Within r2SCAN+rVV10, one Xe atom in non-crystalline GeS2 (bottleneck of one cell, d(center–nearest atom) = 2.39 Å in the unperturbed host, guest–host d_min = 3.21 Å for Xe···S) (remark: not checked against measurements; a learned potential made the glass; the top is approximate, as no saddle converged) is found to have a gas permeation barrier, taken as the maximum insertion energy along the easiest path through the glass with respect to the free gas of 0.90 eV, a percolation barrier for diffusion through the glass, measured from the deepest site of 1.33 eV and a change in the permeation barrier due to zero-point motion of 0.01 eV. The reaction Ge-Se + HF → Ge-F + H-Se of one molecule with one Ge-Se bond in non-crystalline GeSe2 (one bond chosen as representative, 2.37 Å long, coordination 4 Se at the attacked Ge and 2 Ge at the leaving Se, angle at that Se 98°) was studied in r2SCAN+rVV10 (remark: a learned potential made the glass), where its zero-point energy correction to the pre-reaction complex energy (relative to the free gas and the empty glass) equals 0.05 eV and its change in zero-point energy on reaction (from the free molecule and the empty glass) equals 0.01 eV. An O atom (bonded to 3 Ga; 2.76 Å from the defect) at an O vacancy (charge 0; the missing O was bonded to 3 Ga; nearest metals Ga at 1.6 Å, Ga at 1.6 Å, Ga at 2.9 Å, Zn at 3.7 Å and Ga at 3.7 Å) in amorphous Ga-Zn-O with Ga:Zn = 5:1 was studied in HSE06 on r2SCAN geometries (remark: such values missed their lab check; a learned potential made the glass), where its ¹⁷O quadrupole coupling constant (C_Q) equals 5.63 MHz. A nitrogen interstitial (N_i) in ordered Ga0.25Al0.75P in P-43m, no. 215 (alloy with ordered site occupancies) was studied in r2SCAN meta-GGA, where its QTAIM charge of the N atom with the defect in the +2 charge state equals -2.09 e, its QTAIM charge of the N atom with the defect in the 0 charge state equals -2.27 e and its QTAIM charge of the N atom with the defect in the -1 charge state equals -2.23 e. Within rev-vdW-DF2, the reaction SiH3Cl* → SiH2Cl* + H* on Si-terminated NiSi2(111) precovered with 7.8 CO per nm² (A = 1.15 nm²) (remark: this method missed its lab check on clean surfaces' barriers; the surface itself rearranges; the layer rearranges into a lower form than its reference; an adsorbed state may be short-lived; the layer has a lower arrangement that the search missed; counts from the reactant's rearranged layer; the layer is metastable) is found to have a barrier height from the adsorbed reactant to the transition state of 1.01 eV. Al diffusion along the coincidence interface of Cu(001) with TiN(001) (13:9 coincidence cell, rotation angle 33.7°, TiN strained by 1.5% and 1.5%) was studied in DFT (PBEsol) (remark: the same calculation in r2SCAN missed its lab check; an idealized interface), where its E_seg relative to the most stable bulk Cu site (negative = bound) equals -0.22 eV. An O atom (neighbours Ga at 1.89 Å (which has 4 O), Ga at 1.96 Å (4 O), Ga at 1.98 Å (4 O), Zn at 2.19 Å (4 O); 3.83 Å from the defect) at an O vacancy (charge +2; the missing O was bonded to 3 Ga; nearest metals Ga at 2.4 Å, Ga at 2.8 Å, Ga at 2.9 Å, Ga at 3.2 Å and Ga at 3.3 Å) in non-crystalline In–Ga–Zn oxide with [In]:[Ga]:[Zn] = 1:4:1 was studied in HSE06 on r2SCAN geometries (remark: such values missed their lab check; a learned potential made the glass; includes a lasting rearrangement of the glass), where its ¹⁷O quadrupole coupling constant (C_Q) equals 3.51 MHz and its asymmetry parameter η of the electric field gradient tensor equals 0.37. SiH4 adsorbed on Ru(10-15) precovered with 1.8 acac per nm² (1.69 nm² cell, acac: acetylacetonate) was studied in rev-vdW-DF2 (remark: an adsorbed state may be short-lived; it may split as it lands), where its shortest Si-Ru distance (adsorbate Si, surface Ru) equals 2.37 angstrom, its shortest H-Ru distance (adsorbate H, surface Ru) equals 1.69 angstrom and its longest Si-H bond length in the adsorbate equals 1.86 angstrom. Within PW6B95-D3(BJ)//ωB97X-D3(BJ), the product complex of the gas-phase ligand exchange MoCp2Cl2 + BH3 → MoHCp2Cl + BH2Cl (2S+1 = 1) (remark: not checked against measurements) is found to have an enthalpy relative to the separated reactants at 298 K of -114.0 kJ mol⁻¹. Within r2SCAN with a full core hole, an O atom (neighbours Ga at 1.87 Å (which has 4 O), Ga at 1.97 Å (4 O), In at 2.27 Å (5 O), In at 2.47 Å (6 O); 1.48 Å from the defect) at an O vacancy (charge +2; the missing O was bonded to 3 Ga; nearest metals Ga at 1.6 Å, Ga at 2.0 Å, Ga at 2.1 Å, In at 2.9 Å and Ga at 3.6 Å) in amorphous In-Ga-O with In:Ga = 1:5 (broadening of 1 eV, energy axis shifted so the ZnO peak matches experiment) (remark: such values missed their lab check; a learned potential made the glass) is found to have an O K-edge onset energy (σ = 0.25 Mb) of 532.53 eV, an O K-edge absorption centroid position in the 528–548 eV window of 538.41 eV, a 1st peak energy in O K-XANES (of 3 peaks) of 534.0 eV, an O K-edge NEXAFS peak energy (2nd peak out of 3) of 537.2 eV and an energy of the 3rd of 3 absorption maxima at the oxygen K edge of 541.8 eV. Within r2SCAN meta-GGA, a Zn atom (bonded to 4 O; to 5 O without the defect; 3.40 Å from the defect) at an O vacancy (charge 0; the missing O was bonded to 3 In; nearest metals In at 2.0 Å, In at 2.3 Å, In at 2.6 Å, Zn at 3.2 Å and Zn at 3.3 Å) in amorphous In-Zn-O with In:Zn = 1:1 (remark: not checked against measurements; a learned potential made the glass; it may ionize in a larger cell; with the core hole its sign may differ) is found to have an initial-state chemical shift of the Zn 1s binding energy from its mean in the defect-free film of 0.24 eV and a Zn 1s binding energy shift in the initial-state approximation, relative to the same atom without the defect of 0.13 eV. A surface Si atom (bonded to H, 2 Si and Ge, and to B of the adsorbate; 0.2 Å below the adsorbate-free surface's top heavy atom) beside intact adsorbed BH3 on H/Si0.5Ge0.5(100)-(2×1) with two H per dimer, one on each atom (surface coverage 0.82 nm⁻²) was studied in HSE06 ΔSCF on r2SCAN+rVV10 geometries (remark: its lab check passed, but had no case like this; one random arrangement of the alloy), where its Si 2p3/2 binding energy (referenced to the vacuum level of the adsorbate-free surface, calibrated to one measured line) equals 104.93 eV and its Si 2p3/2 binding energy shift relative to the substrate peak equals 0.93 eV. A platinum interstitial (Pt_i) in alpha-Al2O3 in R-3c, no. 167 (total magnetization (μB): 0 for q = 0, 1 for q = -1, metastable minimum for q = 0) was studied in r2SCAN meta-GGA (remark: one charge is never the lowest (negative U); one vibration describes it poorly; from an extrapolated curve; such values missed their lab check), where its Huang–Rhys factor on the q = -1 potential energy surface, starting from the q = 0 structure equals 82. Within B3LYP-D4/C-PCM, aqueous Ge(GeH3)(OH)F-GeH3 (before any attack on the bond shown by the dash) is found to have an interatomic distance r(Ge-Ge) for the bond to the departing group of 2.445 angstrom. The reaction O(g) → O(surface) on 12.5 O per nm² adsorbed on Ge(100)-(2×1) with both atoms of every dimer singly capped by Cl (cell area 1.28 nm²) was studied in RPBE//r2SCAN+rVV10 (remark: r2SCAN+rVV10 missed its lab check on metals; a rebuilt layer, which a real surface needn't reach), where its mean energy change of the reaction on going from zero to this coverage equals -4.95 eV. Within r2SCAN on HSE06 geometries, a boron–magnesium defect pair (B_Si–Mg_Si) in 4H-SiC (4H polytype, charge state 0, S = 3/2, both on quasi-cubic Si sites, approximately C1 symmetry) (remark: the ground state is unsure) is found to have a total spin population on the B atoms of 0.00 electrons, a total spin population on the C atoms of 2.77 electrons, a total spin population on the Mg atoms of 0.15 electrons and a total spin population on the Si atoms of 0.09 electrons.